Simulation summary

crystal  space group  system  theory  remark  result
cubic K₂GeF₆  -  (110) facet, film 11.6 angstroms in thickness  r2SCAN+D3(BJ)  -  ionization energy 9.1 eV
ScSbSe₃  -  germanium dopant on an antimony site (Ge_Sb) in a sheet, sublattice concentration 1/4  SOGGA  doubtful  vacuum work function 5.6 eV
GaCoRhNb  F4̄3m  (110) facet, film 4.3 angstroms in thickness  GGA-PBEsol  -  electronic DOS in a window of about ±0.2 eV centered on the Fermi energy 1.127 states/eV per atom; largest atomic spin magnetic moment 0.000 Bohr magnetons
GaInAg₂SeTe₃  P1  -  GGA-PBEsol  -  V/N 30 A^3/atom
GaZn₂Y₃  P4/mmm  (110) facet, film 5.0 angstroms in thickness  r²SCAN  -  γ_surf 1.2 J/m2
ScCsS₂  P6₃/mmc  lutetium dopant on a scandium site (Lu_Sc), sublattice concentration 1/8  DD-RSH-CAM  -  computed widest DOS gap near the Fermi level EF 3.352 eV; computed E_gap (HOMO-LUMO) 3.352 eV
L10 CuAu  P4/mmm  molybdenum dopant on a gold site (Mo_Au), sublattice concentration 1/16  DFT-LDA  doubtful: it includes the strain energy of another functional's geometry  substitution energy 1.6 eV
Bi₂Ba₅O₂  C2/m  (010) facet, film 5.5 angstroms in thickness  r²SCAN  -  γ_surf 0.4 J/m2
SrSi₇P₁₀  P1  tellurium dopant on a phosphorus site (Te_P) (site 10 of 10), 10% Te doping  r²SCAN  -  a 6.179 Å; lattice parameter b 8.339 Å; unit cell dimension c 8.293 Å; average distance from the impurity site to the 3 nearest atoms 2.620 Å; relative change in mean atomic volume 3.706 %
CuAg2TaSSe3  Cm  -  r²SCAN  -  vt (polycrystal) 1.552 km s⁻¹; Debye temperature (elastic) 172.0 K
B2 TiCo  Pm-3m  Pd substituting for Ti, 1 in 16  r²SCAN  -  electronic DOS in a window of about ±0.4 eV centered on the Fermi energy 0.559 states/eV per atom; spin polarization P close to the Fermi level 51.45 %; net magnetic moment of the simulation cell (spin only) 11.51 Bohr magnetons; largest atomic spin magnetic moment 1.377 Bohr magnetons
Al₂CuLiSe₄  I4̄  neutral vacant lithium site (Va_Li), 64-atom host supercell  OFR2  doubtful: the moment doesn't fit the electron count, so bands are partly filled on this k-mesh  net magnetic moment of the simulation cell (spin only) 0.733 Bohr magnetons; largest atomic spin magnetic moment 0.068 Bohr magnetons
Bi₆S₁₁I  Cm  two solute atoms far from each other  PBEsol+D3(BJ)  doubtful: it includes the strain energy of another functional's geometry  defect–defect interaction energy (negative if attractive) -0.399 eV
AuAsTe  C2/m  -  GGA-PBEsol  -  electronic DOS in a window of about ±0.2 eV centered on the Fermi energy 0.306 states/eV per atom
Cu₃O₂F₂  P2₁/c  (010) facet, film 6.0 angstroms in thickness  GGA-PBEsol  -  electronic DOS in a window of about ±0.2 eV centered on the Fermi energy 0.502 states/eV per atom; spin polarization P close to the Fermi level -59.26 %
Ir₃V₂Mg  P4/mmm  (101) facet, film 8.2 angstroms in thickness  HISS  -  electronic DOS in a window of about ±0.2 eV centered on the Fermi energy 0.410 states/eV per atom